Simulation summary

Formula & Space group & Case & Method & Remark & Result \\
\hline
substitutional Ru at the Si site 0.3 Å below the Ni/Si-terminated NiSi(111) surface & - & Ru relaxes to an off-site position, axes chosen so that b < a < c & BEEF-vdW on rescaled rev-vdW-DF2 geometries & the same calculation in rev-vdW-DF2 missed its lab check on pure metals; a host atom moved far off its site & substitution energy (Ru taken from solid Ru, Si returned to solid Si) 1.18 eV; segregation energy (from the like site 4.9 Å deep, negative if this site is favored) -0.98 eV \\
electron-impact fragmentation of SnH₂(OH)₂ gas into the cation SnH(OH)₂⁺ and the atomic anion H⁻ & - & - & CCSD(T)//ωB97X-D3(BJ) & not checked against measurements & thermochemical threshold energy at 0 K 10.04 eV \\
otherwise clean Si(001)-2×1 & - & band of the bend of GeH bonded to Ge and two Si (2 modes per cell) at the reacting site before the step Cl* + H* → HCl(g) (at the two atoms of one dimer (Ge-Cl and Ge-H)), 2.4 nm² cell & r²SCAN+rVV10 & - & harmonic wavenumber of the band's lowest mode 534 cm-1; harmonic wavenumber of the band's highest mode 569 cm-1 \\
rutile-type TiO₂ with 1 substitutional Al on the Ti sublattice and 1 interstitial Li per 8-formula-unit cell & - & energetically most favorable arrangement found, no external stress, P1 space group, axes of the rutile parent cell with a ≤ b, single-domain fixed-cell response at 0 K & r²SCAN+rVV10 with PBEsol's Born charges and ε∞ & this method missed its lab check; the cell is polar, so this may be a frozen ferroelectric's response; undoped rutile TiO2 comes out much too soft & mean static permittivity 75.4; static permittivity along a 54.5; static permittivity along b 70.6; static permittivity along c 101 \\
RhAl & Pm-3m & randomly placed interstitial N atoms, 2.8 per 100 lattice sites & PBEsol & - & density 8.08 g/cm³; volume change from the perfect crystal with as many sites (uncertain by 0.5 points or more) 2.4 % \\
Ta(NH)Cl* dissociation to Ta(NH)* + Cl* over ε-TaN(101̄1) with N termination & - & - & r²SCAN+rVV10//rev-vdW-DF2 & this method puts whole depositions too far uphill & reaction energy (each species adsorbed separately) 0.32 eV \\
K + Ge system (two neutral atoms in free space) & - & pair energy minus the sum of the isolated-atom energies, lowest state found & scalar-relativistic PBE0 & not checked against measurements & interaction energy (0.2 Å apart) 11233.4 eV; interaction energy (0.25 Å apart) 6861.2 eV; interaction energy (0.3 Å apart) 4434.5 eV; interaction energy (0.35 Å apart) 3025.6 eV; interaction energy (0.4 Å apart) 2164.4 eV; interaction energy (0.45 Å apart) 1590.8 eV \\
gas-phase atomization of MoH to Mo + H & - & - & CCSD(T)//ωB97X-D3(BJ) & not checked against measurements & bond dissociation energy at 0 K 2.32 eV \\
ZrO₂ in the polar orthorhombic Pca2_1 structure with Nb replacing 12.5% of the cations and 3.12% of the cation sites left empty for charge compensation & - & 0 GPa, Zr₂₇Nb₄O₆₄ quasirandom supercell, single configuration & r²SCAN+rVV10 & - & density 5.963 g/cm³; effective polar phonon frequency 294 cm-1 \\
GaSe (monolayer, freestanding) with OH in place of one selenium atom & - & - & HSE06 & such values missed their lab check & transition level above valence band (+1/0) 1.64 eV; transition level below conduction band (+1/0) 1.21 eV; transition level relative to the vacuum level (+1/0) -4.67 eV; transition level above valence band (0/-1) 1.93 eV; transition level below conduction band (0/-1) 0.92 eV; transition level relative to the vacuum level (0/-1) -4.38 eV \\
non-crystalline SiO₂ with 1 mol of OH per 6 mol of Si (simulation cell Si₃₆O₇₅H₆) & - & reaction Si-OH + HF → Si-F + H2O of one molecule with one Si-OH bond, at one 1.61 Å bond picked as typical, with the attacked Si bonded to 4 O, and the leaving O to 1 H and 1 Si at an angle of 119° to the bond, with the molecule beside it, before it reacts & r²SCAN+rVV10 & the glass is a bond-switching model & distance from the attacked Si to the leaving O 1.64 Å; distance from the attacked Si to the molecule's F 3.25 Å; distance from the molecule's F to the transferred H 0.95 Å; distance from the leaving O to the transferred H 1.79 Å \\
amorphous InGaZnO₄ (a-InGaZnO₄) & - & O atom (neighbours Ga at 1.82 Å (which has 4 O), Zn at 1.90 Å (4 O), Zn at 1.92 Å (3 O); 2.51 Å from the defect) at an O vacancy holding two H (charge +1; as two H on metals; the missing O was bonded to 3 In and 1 Zn; nearest metals Zn at 1.7 Å, In at 2.3 Å, In at 2.3 Å, In at 2.5 Å and Zn at 3.0 Å) & HSE06 on r²SCAN geometries & a learned potential made the glass; the structure isn't a minimum in HSE06; this form is never the stable one in HSE06 & isotropic ¹⁷O hyperfine coupling -27.5 MHz; principal ¹⁷O hyperfine value (smallest in size) -18.1 MHz; principal ¹⁷O hyperfine value (middle in size) -18.4 MHz; principal ¹⁷O hyperfine value (largest in size) -46.1 MHz \\
amorphous HfO₂ with 6.7 OH/nm² & - & reaction benzotriazole → C6H4N3* + H* (by N-H scission), 1.19 nm² surface unit cell, gas-phase pressure of 10 Pa & transition-state theory on optB88-vdW//r²SCAN+rVV10 & r2SCAN+rVV10 missed its lab check on sticking probabilities; one patch of a glass that a learned potential made; the product can fall back, so it assumes a further step that takes 1 s & log10 of the net rate per site in s⁻¹, ignoring competing reactions (150 °C) -1.7; log10 of the net rate per site in s⁻¹, ignoring competing reactions (250 °C) -1.7; log10 of the net rate per site in s⁻¹, ignoring competing reactions (350 °C) -3.4; log10 of the net rate per site in s⁻¹, ignoring competing reactions (450 °C) -5.0 \\
HfZrO4 & Cmmm & interstitial P & HSE06 & a lower state may be missing; an unsure finite-size correction; the host's gap may be too narrow; this method missed its lab check & transition level above valence band (+5/+3) 2.80 eV; transition level below conduction band (+5/+3) 2.52 eV \\
amorphous Ga₂O₃ (a-Ga₂O₃) & - & Ga atom (neighbours O at 1.85, 1.89, 1.95 and 2.02 Å; H at 1.64 Å; nearest metal Ga at 3.17 Å; 1.64 Å from the defect) at interstitial H (charge -1; as H on metal; nearest metals Ga at 1.6 Å, Ga at 1.7 Å, Ga at 2.5 Å, Ga at 2.6 Å and Ga at 3.2 Å) & LAK ΔSCF on r²SCAN geometries & not checked against measurements; a learned potential made the glass; usually not the lowest form at this charge; without the cell's charged background, about 0.2 eV higher per unit of positive charge & core-level Ga 2p binding-energy shift (relative to its element's mean in the defect-free film) -0.32 eV \\
amorphous SiO₂ with 4.1 OH/nm² & - & reaction O-H* + Ru(EtCp)2 → O-Ru(EtCp)* + EtCpH (Ru(EtCp)2 = bis(ethylcyclopentadienyl)ruthenium) at a full inhibitor layer of (3-aminopropyl)triethoxysilane (bound by APTES + H* → SiC7H18NO2* + C2H6O; 1.4 per nm²), 1.45 nm² supercell & r²SCAN+rVV10 & an unconfirmed saddle; one patch of a glass that a learned potential made; the slab has a lower form & reacting H-C distance at the transition state 1.17 Å; reacting Ru-O distance at the transition state 2.77 Å; reacting O-H distance at the transition state 1.63 Å; reacting Ru-C distance at the transition state (shortest of 5) 2.17 Å; reacting Ru-C distance at the transition state (longest of 5) 2.42 Å \\
gas-phase dissociative ionization e⁻ + SiMe3(NEtMe) → SiMe2(NEtMe)⁺ + CH3 + 2 e⁻ & - & - & ωB97M-V//ωB97X-D3(BJ) & not checked against measurements & thermochemical threshold energy at 0 K 9.19 eV \\
4H-silicon carbide & #186 & interstitial nitrogen atom neighboring an interstitial hydrogen atom, 4H polytype, charge state +1, point group Cs & HSE06 at r²SCAN's lattice & - & bond length H-C (at the defect) 1.094 Å; bond length N-C (at the defect) 1.345 Å \\
amorphous Al2O3 with 7.2 OH per nm² & - & surface O atom (bonded to O and 2 Al; 2.3 Å below the adsorbate-free surface's top heavy atom) beside reacted F2 (split into 2 × F (on Al)), coverage 0.90 per nm² & r²SCAN on r²SCAN+rVV10 geometries & one small patch, and a learned potential made the glass; the surface is metastable, as it has a lower form; other products may be lower & Bader charge of O (ground state) -0.88 e \\
amorphous oxide of Ga and Zn in the atomic ratio 1:5 & - & Zn atom (neighbours O at 1.95, 1.97 and 2.06 Å; nearest metal Zn at 2.70 Å; 1.8 Å from the defect) at an O vacancy (charge +1; the missing O was bonded to 1 Ga and 2 Zn; nearest metals Zn at 1.5 Å, Zn at 1.8 Å, Ga at 2.9 Å, Zn at 3.0 Å and Zn at 3.5 Å) & HSE06 on r²SCAN geometries & not checked against measurements; a learned potential made the glass; it may ionize in a larger cell; the isotropic part lacks core polarization; this form is never the stable one in HSE06 & isotropic ⁶⁷Zn hyperfine coupling 179 MHz; principal ⁶⁷Zn hyperfine value (smallest in size) 169 MHz; principal ⁶⁷Zn hyperfine value (middle in size) 179 MHz; principal ⁶⁷Zn hyperfine value (largest in size) 189 MHz \\
Ca-Ti co-doped wurtzite GaN with 16.7% Ca and 16.7% Ti on the cation sites & - & zero stress, single Ga₃₂Ca₈Ti₈N₄₈ SQS, lowest-energy unconstrained switching path found, 48 f.u. reversed & r²SCAN+rVV10 & not checked against measurements & switching barrier 71.4 meV per formula unit \\
wurtzite BeO with Zn on 16.7% of the cation sites & - & stress-free, one quasi-random Be40Zn8O48 cell, single domain & r²SCAN+rVV10 & not checked against measurements & piezoelectric constant e33 0.50 C/m²; piezoelectric constant e31 -0.29 C/m²; piezoelectric constant e15 -0.15 C/m²; piezoelectric constant e31,f of a clamped film -0.42 C/m² \\
(101̄4) surface of MgCl₂ & - & reaction Mg* + 2 Cl* + 2 CF3COOH(g) → Mg vacancy + Mg(CF3COO)2(g) + 2 HCl(g) at a top Mg atom (originally bonded to 5 Cl), 1.56 nm² surface cell & HSE06-D3(BJ)//r²SCAN+rVV10 & r2SCAN+rVV10 missed its lab check on which materials etch & overall reaction energy per atom removed 3.05 eV \\
H₂O adsorbate on a fluorinated anatase TiO₂(101) slab with 5.2 nm⁻² terminal F and 5.2 nm⁻² bridging F & - & adsorbed as the whole molecule, 0.86 per square nanometre & r²SCAN+rVV10 & not checked against measurements & adsorption energy (negative if bound) -0.39 eV \\
wurtzite aluminum nitride & - & vacancy on the aluminum sublattice neighboring a germanium substitutional on aluminum, lowest-energy structure taken separately for each charge & HSE06 & not checked against measurements & relaxation volume (charge 0) 3.9 Å³; slope of the formation energy with tensile biaxial strain in the (001) plane (charge 0) -92 meV/%; slope of the formation energy with tensile strain under uniaxial stress along [100] (charge 0, minimum over orientations) -53 meV/%; slope of the formation energy with tensile strain under uniaxial stress along [100] (charge 0, maximum over orientations) -16 meV/% \\
CaHg3 & P63/mmc & r2SCAN structure & HSE06 + Boltzmann transport with a constant relaxation time & the same calculation in r2SCAN missed its lab check on Hall coefficients for a constant mean free path; a component's sign depends on the scattering that is assumed & ordinary weak-field Hall coefficient at 295 K (negative if electron-like) (field along a) -1.40 ×10⁻¹⁰ m³/C; ordinary weak-field Hall coefficient at 295 K (negative if electron-like) (field along c) 0.060 ×10⁻¹⁰ m³/C; ordinary weak-field Hall coefficient at 295 K (negative if electron-like) (averaged over directions) -0.910 ×10⁻¹⁰ m³/C \\
amorphous oxide of In and Ga in the atomic ratio 3:1 & - & In atom (bonded to 4 O at 2.01 to 2.18 Å), pristine, quenched model 2 & LAK on r²SCAN geometries & such values missed their lab check, which had only other elements; a learned potential made the glass & quadrupole coupling C_Q of ¹¹⁵In -319 MHz \\
PO adspecies on the Si termination of CoSi₂(111) & - & - & rev-vdW-DF2 & - & shortest bond from adsorbate O to surface Si 1.74 Å; shortest bond from adsorbate P to surface Co 2.25 Å; shortest bond from adsorbate P to surface Si 2.48 Å; O-P bond length within the adsorbate 1.67 Å \\
polar orthorhombic (Pca21) ZrO2 with Y on 6.25% of the cation sites, Ge on 3.12% of the cation sites and compensating vacancies on 1.56% of the O sites & - & stress-free, one quasi-random Zr29Y2GeO63 cell & r²SCAN+rVV10 & - & density 5.930 g/cm³; effective polar phonon frequency 287 cm-1 \\
2H-MoSe2 (P63/mmc) with V on 3.12% of the Mo sites (5.0×10²⁰ cm⁻³) & - & bulk layered crystal, periodic array of neutral dopants, at the undoped r2SCAN+rVV10 lattice, no spin-orbit coupling & LAK on r²SCAN+rVV10 geometries & not checked against measurements; the sampled k-points may miss some valleys & Fermi level below the valence band edge 0.204 eV; Fermi level below the conduction band edge 1.227 eV \\
bare Mo(110) & - & MoCl5 adsorbed on a full inhibitor layer of acetic acid (bound by AcOH → C2H3O* + O* + ½ H2; 3.9 per nm²), less one molecule per cell,, 1.54 nm² cell & transition-state theory on r²SCAN+rVV10 & not checked against measurements; with estimated vibrations & Arrhenius activation energy of molecular desorption (400 °C) 3.92 eV; log10 of the prefactor of molecular desorption in s⁻¹ (400 °C) 18.1; log10 of the rate constant of molecular desorption in s⁻¹ (250 °C) -19.8; log10 of the rate constant of molecular desorption in s⁻¹ (400 °C) -11.3; log10 of the rate constant of molecular desorption in s⁻¹ (550 °C) -6.0 \\
baddeleyite (zirconia) & - & palladium substitutional on zirconium & DD-RSH-CAM & less sure for a partly filled d or f shell & transition level above valence band (-3/-4) 5.92 eV; transition level below conduction band (-3/-4) 0.37 eV \\